Crystal & Space group & System & Functional & E$_{form}$ [eV atom⁻¹] \\
\hline
CaMgO4 & R-3 & P-1 order with 50% unlike pairs & MACE-MPA-0 (machine-learned potential) & -1.9 \\